DFT results

Task: estimate the r²SCAN+rVV10 result for MgAl2Se4(0001) with a SrHg(100) overlayer, lattice match 2.
Answer: shortest interatomic distance across the interface 3.20 Å and interfacial dipole energy -0.215 eV

Task: estimate the r²SCAN+rVV10 with HSE06 band edges result for the hexagonal MoS2(0001)/InSb(111)A interface.
Answer: valence band offset (MoS2 relative to InSb) -0.954 eV and conduction band offset (MoS2 relative to InSb) 0.403 eV

Q: What does r²SCAN+rVV10 with HSE06 band edges give for Nb3Pt(110)/ZrS3(001) (remark: this method failed a lab check: a barrier's change between two metals on one substrate)?
A: The n-type barrier height is 0.0310 eV and the p-type barrier height is 1.94 eV.

Task: estimate the r²SCAN+rVV10 result for the Re(0001)/TaC(001) interface.
Answer: interfacial work of separation 3.70 J/m², work of adhesion W_ad (at most 2γ_metal) 3.70 J/m², Young's contact angle 81.1 degrees and interface distance d_int 1.64 Å

Task: estimate the r²SCAN+rVV10 with HSE06 band edges result for a SrFI/CdI2 heterobilayer (remark: this method failed a lab check: barrier for holes).
Answer: valence band offset (CdI2 relative to SrFI) 0.548 eV

Task: estimate the r²SCAN+rVV10 result for Zr3N4(101) with a Nb(110) overlayer (remark: this method failed a lab check: work of separation).
Answer: interfacial work of separation 2.65 J/m²

Task: estimate the r²SCAN+rVV10 with HSE06 band edges result for Fm-3m ScN(100) on P21/m Zn3Mo2O9(10-2).
Answer: valence band offset (ScN relative to Zn3Mo2O9) 2.12 eV and conduction band offset (ScN relative to Zn3Mo2O9) -1.36 eV

Task: estimate the r²SCAN+rVV10 result for tetragonal ZrO2(100) with a Bi2SiO5(100) overlayer.
Answer: interfacial work of separation 1.81 J/m², shortest interatomic distance across the interface 2.09 Å and interfacial dipole energy 1.90 eV

Q: What does r²SCAN+rVV10 give for NaErS2(10-14) with a LaZn5(10-10) overlayer (remark: this method failed a lab check: work of separation)?
A: The interfacial work of separation is 1.04 J/m².

Task: estimate the r²SCAN+rVV10 with HSE06 band edges result for the KBr(110)/ThNiSn(110) interface, lattice match 3.
Answer: valence band offset (KBr relative to ThNiSn) -4.59 eV and conduction band offset (KBr relative to ThNiSn) 0.689 eV

Task: estimate the r²SCAN+rVV10 result for the Bi2TeSe2 bilayer.
Answer: layer-breathing force constant per unit area (K_z) 37.9 GPa/nm, tangential interface stiffness (K_t) 19.0 GPa/nm and van der Waals gap (nucleus to nucleus) 2.72 Å

Task: estimate the r²SCAN+rVV10 with HSE06 band edges result for the Mg2Si(110)/CdTe(110) interface.
Answer: valence band offset (Mg2Si relative to CdTe) 0.740 eV and conduction band offset (Mg2Si relative to CdTe) -0.0136 eV

Q: What does r2SCAN give for CaWN3 (C2/m, no. 12)?
A: The shear modulus G is 43 GPa and the elastic modulus is 116 GPa.

Task: estimate the HSE06 + SOC result for the interface of Ge with In0.1875Al0.1875Ga0.625As0.75P0.25, coherently strained to (110)-oriented GaAs.
Answer: valence band offset (Ge relative to In0.1875Al0.1875Ga0.625As0.75P0.25) 0.727 eV, calculated bandgap of Ge 0.711 eV and calculated bandgap of In0.1875Al0.1875Ga0.625As0.75P0.25 1.60 eV

Task: estimate the r²SCAN+rVV10 with HSE06 band edges result for Pm-3m CoGa(110) on F-43m AlAs(110) (remark: this method failed a lab check: a barrier's change between two metals on one substrate).
Answer: n-type barrier height 0.450 eV and p-type barrier height 1.53 eV

Task: estimate the r²SCAN+rVV10 result for the Sb(0001)/N-terminated ε-TaN-type TaN(11−21) interface.
Answer: interfacial work of separation 0.770 J/m², work of adhesion W_ad (at most 2γ_metal) 0.601 J/m², Young's contact angle 0 degrees and interface distance d_int 1.74 Å

Task: estimate the r²SCAN+rVV10 result for ZnTe(110) with a Fe(110) overlayer (remark: this method failed a lab check: work of separation).
Answer: interfacial work of separation 1.75 J/m²

Q: What does r²SCAN+rVV10 with HSE06 band edges give for Cu3Al(001)/RbI(100) (remark: this method failed a lab check: a barrier's change between two metals on one substrate)?
A: The n-type barrier height is 2.25 eV and the p-type barrier height is 2.35 eV.

Task: estimate the r²SCAN+rVV10 result for AlInAs2(001) [zincblende (100)] with a PtAs2(100) overlayer.
Answer: interfacial work of separation 1.17 J/m², shortest interatomic distance across the interface 2.48 Å and interfacial dipole energy 1.44 eV

Task: estimate the r²SCAN+rVV10 result for the La(001)/YOF(0001) interface.
Answer: interface distance d_int 2.39 Å

Task: estimate the r²SCAN+rVV10 result for TiO2(110) (P4_2/mnm) with a SiC(110) (F-43m) overlayer.
Answer: interfacial work of separation 1.55 J/m², shortest interatomic distance across the interface 1.43 Å and interfacial dipole energy -0.0286 eV

Task: estimate the r2SCAN result for the MnTi–a-HfO2 interface (remark: a learned potential made the glass; this method failed a lab check: effective work function on HfO₂).
Answer: metal gate effective work function 3.57 eV

Task: estimate the r²SCAN+rVV10 result for SrCaSn(101) with a SrMoO4(101) overlayer.
Answer: interfacial work of separation 1.21 J/m², shortest interatomic distance across the interface 2.43 Å and interfacial dipole energy -1.53 eV

Task: estimate the r²SCAN+rVV10 result for CdBr2(0001) [4H polytype] with a SiO2(110) (I-42d) overlayer, lattice match 2.
Answer: interfacial work of separation 0.662 J/m², shortest interatomic distance across the interface 2.22 Å and interfacial dipole energy 2.22 eV